Computed values

crystal & symmetry & case & theory & remark & result \\
\hline
Ti5W4 & P-3m1 & - & r²SCAN & - & density of states within about 0.2 eV of the Fermi level 1.321 states/eV per atom \\
Ti3Pd2PtGe2Si & Amm2 & - & SCAN & - & density of states within about 0.2 eV of the Fermi level 0.495 states/eV per atom \\
Cr$_5$Sc & C2/m & cell parameters taken from ScMo$_5$ & GGA-PBEsol & doubtful & density of states within about 0.2 eV of the Fermi level 1.262 states/eV per atom; spin polarisation near the Fermi level -21.58 %; largest spin moment on one atom 2.058 μB \\
NaRuBiSbO6 & R3 & +2.4% biaxial strain in the (0001) plane, other dimensions held & r²SCAN & - & density of states within about 0.2 eV of the Fermi level 0.438 states/eV per atom; spin polarisation near the Fermi level -100 %; largest spin moment on one atom 0.838 μB; energy relative to the unstrained cell 14.77 meV/atom; mean in-plane stress, positive in tension 7.387 GPa \\
Mn4FePt3 & Pmmm & - & GGA-PBEsol & - & density of states within about 0.2 eV of the Fermi level 0.791 states/eV per atom; spin polarisation near the Fermi level 48.63 %; largest spin moment on one atom 3.604 μB \\
ZnIrMg$_2$O$_6$ & R3 & sheared by +3% between the [11-20] and [0001] axes & optB88-vdW & - & density of states within about 0.2 eV of the Fermi level 0.709 states/eV per atom \\
NiMn$_3$ & I4/mmm & under 2 GPa pressure & rMS-RPBEl & doubtful & density of states within about 0.2 eV of the Fermi level 0.919 states/eV per atom; mean Fermi velocity 3.135 10⁵ m/s; spin polarisation near the Fermi level 2.69 %; largest spin moment on one atom 2.429 μB \\
Pd$_2$ZrZn & P6$_3$/mmc & cell parameters taken from MgZrPd$_2$ & WC & - & density of states within about 0.2 eV of the Fermi level 0.592 states/eV per atom \\
AlNiMoTa & F-43m & - & rMS-RPBEl & - & density of states within about 0.2 eV of the Fermi level 0.404 states/eV per atom; mean Fermi velocity 2.280 10⁵ m/s \\
AlMo$_4$Ti & C2/m & uniaxial strain ∥ [001]: -1.5% & GGA-PBEsol & - & density of states within about 0.2 eV of the Fermi level 0.814 states/eV per atom; energy relative to the unstrained cell 2.911 meV/atom; uniaxial stress, positive in tension -3.975 GPa \\
Ti5FeZn4 & P4/mmm & - & PBEsol+SOC & - & density of states within about 0.2 eV of the Fermi level 0.714 states/eV per atom; largest spin moment on one atom 0.462 μB; largest orbital moment on one atom, in size 0.008 μB \\
Al$_5$Pt$_3$ & Cmmm & cell parameters taken from Pt$_3$Cu$_5$ & OFR2 & - & density of states within about 0.2 eV of the Fermi level 0.223 states/eV per atom \\
ordered W$_{0.5}$Mo$_{0.5}$N & P-6m2 & cell parameters taken from NbMoN$_2$ & HSE & - & density of states within about 0.2 eV of the Fermi level 0.440 states/eV per atom; mean Fermi velocity 7.326 10⁵ m/s \\
Ni$_4$Sc$_2$SiGeC$_2$ & Amm2 & - & r2SCAN+rVV10 & doubtful: the average over energy may be far from the value at the Fermi level itself, and can even change the other way & density of states within about 0.2 eV of the Fermi level 0.693 states/eV per atom \\
Cu$_2$NiCo$_2$ & C2/m & uniaxial strain ∥ [010]: +1% & GGA-PBEsol & - & density of states within about 0.2 eV of the Fermi level 1.054 states/eV per atom; spin polarisation near the Fermi level -68.24 %; largest spin moment on one atom 1.552 μB; energy relative to the unstrained cell 0.867 meV/atom; uniaxial stress, positive in tension 2.331 GPa \\
Si$_3$Ge$_6$C & R3m & - & r²SCAN & - & density of states within about 0.2 eV of the Fermi level 0.059 states/eV per atom \\
NbAu & P4/mmm & - & r2SCAN+rVV10 & - & density of states within about 0.2 eV of the Fermi level 0.751 states/eV per atom; mean Fermi velocity 5.728 10⁵ m/s \\
Al$_2$V$_3$C$_2$N$_3$ & R3m & - & LDA & - & density of states within about 0.2 eV of the Fermi level 0.381 states/eV per atom \\
TaRu3 & I4/mmm & - & TPSS & - & density of states within about 0.2 eV of the Fermi level 1.036 states/eV per atom; mean Fermi velocity 4.370 10⁵ m/s \\
WTa$_2$Ge$_2$ & P4/mbm & +1.5% equibiaxial strain in (001) & WC & - & density of states within about 0.2 eV of the Fermi level 0.574 states/eV per atom \\
InZr$_2$N MAX phase & - & +0.8% equibiaxial strain in (0001) & r2SCAN+rVV10 & - & density of states within about 0.2 eV of the Fermi level 0.407 states/eV per atom; energy relative to the unstrained cell 1.560 meV/atom; mean in-plane stress, positive in tension 1.907 GPa \\
6R-TaS$_2$ & R3m & - & vdW-DF-cx & - & density of states within about 0.2 eV of the Fermi level 0.564 states/eV per atom \\
Pb2RuTaO6 & P4/mmm & at 5 GPa & GGA-PBEsol & - & density of states within about 0.2 eV of the Fermi level 0.317 states/eV per atom; spin polarisation near the Fermi level -32.99 %; largest spin moment on one atom 0.511 μB \\
La2YBiTe2 & Imm2 & +2.4% uniaxial strain along [001], other dimensions held & r2SCAN+SOC & - & density of states within about 0.2 eV of the Fermi level 0.568 states/eV per atom \\
C15b Ni$_4$LaMg & - & -1.5% equibiaxial strain in (001) & r²SCAN & - & density of states within about 0.2 eV of the Fermi level 0.900 states/eV per atom; energy relative to the unstrained cell 3.466 meV/atom; mean in-plane stress, positive in tension -2.408 GPa \\
V$_3$B$_4$ & Immm & sheared by +4.5% between the [001] and [010] axes & GGA-PBEsol & - & density of states within about 0.2 eV of the Fermi level 0.408 states/eV per atom; energy relative to the unstrained cell 12.72 meV/atom; shear stress 10.80 GPa \\
B2 TiRh & Pm-3m & - & TM & - & density of states within about 0.2 eV of the Fermi level 1.423 states/eV per atom; mean Fermi velocity 3.448 10⁵ m/s \\
La2Pt2CuAuZn4 & P-4m2 & - & GGA-PBEsol & - & density of states within about 0.2 eV of the Fermi level 0.540 states/eV per atom \\
Ti$_2$Hf$_4$SiGe$_3$ & Amm2 & - & HSE & - & density of states within about 0.2 eV of the Fermi level 0.546 states/eV per atom \\
Cu$_3$FeTa$_4$ & P4/mmm & - & GGA-PBEsol & - & density of states within about 0.2 eV of the Fermi level 1.012 states/eV per atom; shear modulus (Hill average) 54.71 GPa; Young's modulus (Hill average) 150.7 GPa; elastic constant C11 254.7 GPa; elastic constant C12 192.5 GPa; elastic constant C13 171.5 GPa \\
VZrS$_2$Se$_2$ & P-3m1 & -2% equibiaxial strain in (0001) & rev-vdW-DF2 & doubtful: the average over energy may be far from the value at the Fermi level itself, and can even change the other way & density of states within about 0.2 eV of the Fermi level 0.355 states/eV per atom \\
Ag$_2$BaAs$_2$ & I4/mmm & uniaxial strain ∥ [001]: +1.6% & TPSS & - & density of states within about 0.2 eV of the Fermi level 0.407 states/eV per atom; energy relative to the unstrained cell 0.817 meV/atom; uniaxial stress, positive in tension 0.704 GPa \\